Calculations on hydrogen interstitial near the interface between orthorhombic HfO2(100) and amorphous SiO2 (depth of 1.0 Å in amorphous SiO2 from interface 2, 1 O neighbor(s) in charge state +1, 1 Hf and 1 Si neighbor(s) in charge state -1) with r²SCAN (remark: one site in one model; shallow levels aren't counted) yield a stable charge with the Fermi level at the VBM of orthorhombic HfO2 of 1 e and a stable charge with the Fermi level at the CBM of orthorhombic HfO2 of -1 e.